Calculations on a neutral Ge vacancy (VGe) (site 1 of 3) in ordered Ge1.5Si1.5N4 (space group #6) (28-atom cell) with HSEsol yield a calculated widest gap near the Fermi level of 2.479 eV, a calculated gap between filled and empty levels of 0.000 eV, a net spin moment of the cell of 3.999 μB and a largest spin moment on one atom of 0.779 μB.